- La1 Pd6 Si4 (P6̄m2): r²SCAN average Bader charge of La 1.59 e, average Bader charge of Pd -0.54 e, average Bader charge of Si 0.42 e
- Mn1 Pd4 (I4/m): r²SCAN Mn 3d projected DOS at the Fermi level (states/eV per Mn atom) 0.15, Pd 4d projected DOS at the Fermi level (states/eV per Pd atom) 1.09
- Ba2CuIn7 (P-4m2): r²SCAN ωp 3.91 eV, rms Fermi velocity ⟨v_F²⟩^(1/2) 6.81 ×10⁵ m/s, product of resistivity and mean free path 23.0 ×10⁻¹⁶ Ω m², minimum unscreened plasma frequency 2.86 eV, largest principal plasma frequency 4.34 eV, ρλ product along the best axis 18.8 ×10⁻¹⁶ Ω m²
- C10H12AgF3N2O2 (P-1): r2SCAN+rVV10 average Bader charge of Ag 0.66 e, average Bader charge of C 0.58 e, average Bader charge of O -1.25 e, average Bader charge of N -1.29 e, average Bader charge of H 0.06 e, average Bader charge of F -0.68 e
- Ga3 Ir2 Sc1 (Cmcm): r²SCAN density of states at the Fermi level 0.35 per eV per atom
- La3NiPd (C2/m): r²SCAN palladium 4d occupation number per atom 9.2, centre of gravity of the occupied Pd 4d states with respect to the Fermi energy -3.35 eV
- B2 Ru5 Sc2 Zn1 (P4/mbm): r²SCAN real part of the dielectric constant at a wavelength of 633 nm -3.2, ε2 at 633 nm 14
- Cl6 H1 Rb1 Ru1 (P1̄): r2SCAN+rVV10 magnetic moment per atom 0.00 μB per atom